Q: What does DFT (r2SCAN) give for RbLiBaCaH6 (R3)?
A: The volume is 15.6 Å3/atom.